With HSE06, we obtain for Mg4WTe3O16 in C2 (-1% biaxial strain parallel to (001)) a longest center-to-vertex distance in the Te coordination polyhedron of 2.012 Å and an out-of-plane strain normal to (001) of 0.562 %.